DFT results

Task: estimate the r2SCAN+rVV10 result for orthorhombic Cs₂OsBr₂F₄ (space group Fmmm, #69).
Answer: unsigned quadrupole coupling constant (QCC) of Br 272 MHz and highest pure quadrupole resonance frequency of bromine 137 MHz

Task: estimate the DFT-r2SCAN result for tetragonal Zr₂PdBe₂ (space group P4/mbm, #127).
Answer: unsigned quadrupole coupling constant (QCC) of Pd 222 MHz, highest pure quadrupole resonance frequency of palladium 66.6 MHz, Vzz(Be) 0.12 ×10²¹ V/m², Be-site field-gradient asymmetry parameter 0.26, unsigned quadrupole coupling constant (QCC) of Be 0.153 MHz and highest pure quadrupole resonance frequency of beryllium 0.077 MHz

Task: estimate the r2SCAN+rVV10 result for Cs4KNaSb2 (space group P-6m2).
Answer: unsigned quadrupole coupling constant (QCC) of Na 3.69 MHz and highest pure quadrupole resonance frequency of sodium 1.85 MHz

Task: estimate the r2SCAN+rVV10 result for triclinic C₈H₈N₂OS (space group P-1, #2).
Answer: unsigned quadrupole coupling constant (QCC) of S 36.5 MHz and highest pure quadrupole resonance frequency of sulfur 18.7 MHz

Task: estimate the DFT-r2SCAN result for hexagonal Ca₂Mg₂NiAs₃ (space group P6₃/mmc, #194).
Answer: unsigned quadrupole coupling constant (QCC) of Mg 2.76 MHz, highest pure quadrupole resonance frequency of magnesium 0.829 MHz, Vzz(Ni) 1.35 ×10²¹ V/m², Ni-site field-gradient asymmetry parameter 0.00, unsigned quadrupole coupling constant (QCC) of Ni 5.27 MHz and highest pure quadrupole resonance frequency of nickel 2.64 MHz

Q: What does r2SCAN+rVV10 give for trigonal KMgIrCl₆ (space group P-31c, #163)?
A: The unsigned quadrupole coupling constant (QCC) of Mg is 1.61 MHz, the highest pure quadrupole resonance frequency of magnesium is 0.484 MHz, the Vzz(Cl) is 17.8 ×10²¹ V/m², the Cl-site field-gradient asymmetry parameter is 0.50, the unsigned quadrupole coupling constant (QCC) of Cl is 35.1 MHz and the highest pure quadrupole resonance frequency of chlorine is 18.3 MHz.

Task: estimate the DFT-r2SCAN result for tetragonal Ca₂Pd₃ZnGa₄ (space group P-4m2, #115).
Answer: unsigned quadrupole coupling constant (QCC) of Zn 2.88 MHz and highest pure quadrupole resonance frequency of zinc 0.865 MHz

Q: What does DFT-r2SCAN give for hexagonal MgCuGa (space group P-62m, #189)?
A: The unsigned quadrupole coupling constant (QCC) of Ga is 24.4 MHz and the highest pure quadrupole resonance frequency of gallium is 12.3 MHz.

Q: What does r2SCAN+rVV10 give for CsEuBr3 (space group Pnma)?
A: The unsigned quadrupole coupling constant (QCC) of Eu is 25.8 MHz and the highest pure quadrupole resonance frequency of europium is 7.01 MHz.

Q: What does r2SCAN+rVV10 give for trigonal CsKPaCl₆ (space group P-31c, #163)?
A: The unsigned quadrupole coupling constant (QCC) of K is 2.70 MHz, the highest pure quadrupole resonance frequency of potassium is 1.35 MHz, the Vzz(Cl) is 3.36 ×10²¹ V/m², the Cl-site field-gradient asymmetry parameter is 0.64, the unsigned quadrupole coupling constant (QCC) of Cl is 6.64 MHz and the highest pure quadrupole resonance frequency of chlorine is 3.54 MHz.

Q: What does DFT-r2SCAN give for trigonal ScMgRh₂Ga₂ (space group P-3m1, #164)?
A: The unsigned quadrupole coupling constant (QCC) of Mg is 6.56 MHz, the highest pure quadrupole resonance frequency of magnesium is 1.97 MHz, the Vzz(Rh) is 5.28 ×10²¹ V/m², the Rh-site field-gradient asymmetry parameter is 0.00, the Vzz(Ga) is 7.60 ×10²¹ V/m² and the Ga-site field-gradient asymmetry parameter is 0.00.

Q: What does DFT-r2SCAN give for tetragonal Ca₂TaPt₄Ga₃ (space group P-4m2, #115)?
A: The unsigned quadrupole coupling constant (QCC) of Ta is 614 MHz and the highest pure quadrupole resonance frequency of tantalum is 132 MHz.

Q: What does DFT-r2SCAN give for Ba2Ga4AlGe3 (space group P-4m2)?
A: The unsigned quadrupole coupling constant (QCC) of Al is 5.76 MHz and the highest pure quadrupole resonance frequency of aluminum is 1.73 MHz.

Task: estimate the DFT-r2SCAN result for tetragonal LaCo₄Ge₄ (space group I4/m, #87).
Answer: unsigned quadrupole coupling constant (QCC) of Co 55.8 MHz, highest pure quadrupole resonance frequency of cobalt 12.0 MHz, Vzz(Ge) -8.58 ×10²¹ V/m², Ge-site field-gradient asymmetry parameter 0.75, unsigned quadrupole coupling constant (QCC) of Ge 40.7 MHz and highest pure quadrupole resonance frequency of germanium 6.46 MHz

Task: estimate the r2SCAN+U result for monoclinic Na₂MgMnF₆ (space group P2₁/c, #14).
Answer: unsigned quadrupole coupling constant (QCC) of Mg 0.981 MHz, highest pure quadrupole resonance frequency of magnesium 0.282 MHz, Vzz(Mn) 0.88 ×10²¹ V/m², Mn-site field-gradient asymmetry parameter 0.61, unsigned quadrupole coupling constant (QCC) of Mn 7.03 MHz and highest pure quadrupole resonance frequency of manganese 1.98 MHz

Task: estimate the DFT-r2SCAN result for triclinic Ba₂Ni₂Zn₇ (space group P-1, #2).
Answer: unsigned quadrupole coupling constant (QCC) of Ni 8.24 MHz and highest pure quadrupole resonance frequency of nickel 4.22 MHz